Computed values

alpha-quartz silica, F–H complex (F_i–H_i), charge +1, spin 1/2, about C1 symmetry, nucleus: Si with 4 O at 1.60 to 1.63 Å, 3.06 Å from the atom with the most spin by PBEsol on HSE06 geometries (remark: HSE06, which gave the structure, may spread the hole too far) -> local spin population from Voronoi analysis 0.000 electrons
Si (silicon), interstitial Nb atom (Nb_i), charge +1, spin 1, about C3v symmetry, nucleus: Si with 4 Si at 2.35 to 2.44 Å and 1 Nb at 2.75 Å, 2.75 Å from the atom with the most spin, mean of 3 alike by r²SCAN on HSE06 geometries (remark: sensitive to the k-mesh) -> local spin population from Voronoi analysis 0.120 electrons
InGaZnO4 in P2/m, vacancy of Zn next to interstitial H, Ga and Zn ordered in rows, charge 0, spin 1/2, about C1 symmetry, nucleus: Ga with 4 O at 1.82 to 1.88 Å, 2.69 Å from the atom with the most spin by r²SCAN on HSE06 geometries (remark: this charge is never the stable one) -> local spin population from Voronoi analysis -0.005 electrons
GaAs (gallium arsenide), Ga vacancy (VGa), charge 0, spin 3/2, about C3v symmetry, nucleus: As with 3 Ga at 2.46 Å, with the most spin by PBEsol on HSE06 geometries (remark: not a gapped ground state in this method) -> local spin population from Voronoi analysis 0.458 electrons